[r2SCAN+U+rVV10] Br3 Fe1 K1 (space group Pnma): square root of the a-axis mean-square displacement of Br at 298 K = 0.132 Å, rms displacement of Br along the b axis at 298 K = 0.125 Å, rms displacement of Br along c at 298 K = 0.126 Å
[r²SCAN] CsNbF6 (cesium hexafluoroniobate(V)) (space group R-3): rms displacement of Cs along c at 298 K = 0.225 Å, root-mean-square displacement of cesium perpendicular to the c axis at 298 K = 0.173 Å, rms displacement of Nb along c at 298 K = 0.212 Å, root-mean-square displacement of niobium perpendicular to the c axis at 298 K = 0.149 Å, rms displacement of F along c at 298 K = 0.264 Å, root-mean-square displacement of fluorine perpendicular to the c axis at 298 K = 0.204 Å
[r²SCAN] F1 S1 Sr1 (space group Cmce): square root of the a-axis mean-square displacement of Sr at 298 K = 0.094 Å, rms displacement of Sr along the b axis at 298 K = 0.092 Å, rms displacement of Sr along c at 298 K = 0.092 Å, square root of the a-axis mean-square displacement of S at 298 K = 0.108 Å, rms displacement of S along the b axis at 298 K = 0.101 Å, rms displacement of S along c at 298 K = 0.101 Å
[r²SCAN] KInF4 (potassium tetrafluoroindate) (space group Pnma): square root of the a-axis mean-square displacement of K at 298 K = 0.143 Å, rms displacement of K along the b axis at 298 K = 0.139 Å, rms displacement of K along c at 298 K = 0.138 Å, square root of the a-axis mean-square displacement of In at 298 K = 0.113 Å, rms displacement of In along the b axis at 298 K = 0.089 Å, rms displacement of In along c at 298 K = 0.093 Å
[r2SCAN+rVV10] Bi2 O1 Sr4 (space group I4mm): rms displacement of Sr along c at 298 K = 0.125 Å, root-mean-square displacement of strontium perpendicular to the c axis at 298 K = 0.105 Å, rms displacement of Bi along c at 298 K = 0.099 Å, root-mean-square displacement of bismuth perpendicular to the c axis at 298 K = 0.104 Å, rms displacement of O along c at 298 K = 0.249 Å, root-mean-square displacement of oxygen perpendicular to the c axis at 298 K = 0.087 Å
[r²SCAN] MoPt2-type VPt2 (space group Immm): square root of the a-axis mean-square displacement of V at 298 K = 0.068 Å, rms displacement of V along the b axis at 298 K = 0.059 Å, rms displacement of V along c at 298 K = 0.068 Å, square root of the a-axis mean-square displacement of Pt at 298 K = 0.057 Å, rms displacement of Pt along the b axis at 298 K = 0.061 Å, rms displacement of Pt along c at 298 K = 0.058 Å
[r2SCAN+rVV10] ordered Mg0.5Zn0.5Se (space group R3m): rms displacement of Mg along c at 298 K = 0.119 Å, root-mean-square displacement of magnesium perpendicular to the c axis at 298 K = 0.122 Å, rms displacement of Zn along c at 298 K = 0.120 Å, root-mean-square displacement of zinc perpendicular to the c axis at 298 K = 0.121 Å, rms displacement of Se along c at 298 K = 0.107 Å, root-mean-square displacement of selenium perpendicular to the c axis at 298 K = 0.109 Å
[r²SCAN] YSc2AlS6 (space group R3): rms displacement of S along c at 298 K = 0.095 Å, root-mean-square displacement of sulfur perpendicular to the c axis at 298 K = 0.089 Å
[r²SCAN] Ag1 Na1 O1 (space group I4/mmm): rms displacement of Na along c at 298 K = 0.106 Å, root-mean-square displacement of sodium perpendicular to the c axis at 298 K = 0.120 Å, rms displacement of Ag along c at 298 K = 0.129 Å, root-mean-square displacement of silver perpendicular to the c axis at 298 K = 0.108 Å, rms displacement of O along c at 298 K = 0.114 Å, root-mean-square displacement of oxygen perpendicular to the c axis at 298 K = 0.100 Å
[r²SCAN] Cs1 Hf1 Na1 O3 (space group Cmcm): square root of the a-axis mean-square displacement of Cs at 298 K = 0.120 Å, rms displacement of Cs along the b axis at 298 K = 0.129 Å, rms displacement of Cs along c at 298 K = 0.115 Å, square root of the a-axis mean-square displacement of Na at 298 K = 0.112 Å, rms displacement of Na along the b axis at 298 K = 0.113 Å, rms displacement of Na along c at 298 K = 0.119 Å
[r²SCAN] olivine LiInGeO4: square root of the a-axis mean-square displacement of Ge at 298 K = 0.067 Å, rms displacement of Ge along the b axis at 298 K = 0.072 Å, rms displacement of Ge along c at 298 K = 0.063 Å, square root of the a-axis mean-square displacement of O at 298 K = 0.086 Å, rms displacement of O along the b axis at 298 K = 0.091 Å, rms displacement of O along c at 298 K = 0.079 Å
[r²SCAN] Ag1 Al1 O8 Si3 (space group P-1): square root of the a-axis mean-square displacement of Si at 298 K = 0.088 Å, rms displacement of Si along the b axis at 298 K = 0.076 Å, rms displacement of Si along c at 298 K = 0.082 Å, square root of the a-axis mean-square displacement of O at 298 K = 0.125 Å, rms displacement of O along the b axis at 298 K = 0.111 Å, rms displacement of O along c at 298 K = 0.115 Å
[r²SCAN] F2 Sr2 Te1 (space group I4/mmm): rms displacement of Sr along c at 298 K = 0.099 Å, root-mean-square displacement of strontium perpendicular to the c axis at 298 K = 0.096 Å, rms displacement of Te along c at 298 K = 0.110 Å, root-mean-square displacement of tellurium perpendicular to the c axis at 298 K = 0.100 Å, rms displacement of F along c at 298 K = 0.109 Å, root-mean-square displacement of fluorine perpendicular to the c axis at 298 K = 0.104 Å
[r²SCAN] 6H-Ba3ZnSb2O9: rms displacement of O along c at 298 K = 0.100 Å, root-mean-square displacement of oxygen perpendicular to the c axis at 298 K = 0.101 Å
[r2SCAN+rVV10] K2NiAs2 (space group Cmcm): square root of the a-axis mean-square displacement of K at 298 K = 0.153 Å, rms displacement of K along the b axis at 298 K = 0.163 Å, rms displacement of K along c at 298 K = 0.141 Å, square root of the a-axis mean-square displacement of Ni at 298 K = 0.157 Å, rms displacement of Ni along the b axis at 298 K = 0.114 Å, rms displacement of Ni along c at 298 K = 0.107 Å
[r²SCAN] Ca2Hf3S8 (space group C2/m): square root of the a-axis mean-square displacement of S at 298 K = 0.098 Å, rms displacement of S along the b axis at 298 K = 0.098 Å, rms displacement of S along c at 298 K = 0.103 Å